Simulation summary

crystal & system & method & remark & enthalpy change from the free reactants at 298 K [kJ/mol] \\
\hline
reactant complex of the gas-phase ligand exchange Cu(acac)2 + Zn(C2H5)2 → Cu(C2H5)(acac) + Zn(C2H5)(acac) & doublet; acac: acetylacetonate & r2SCAN-D4//ωB97X-D3(BJ) & not checked against measurements & -66.7 \\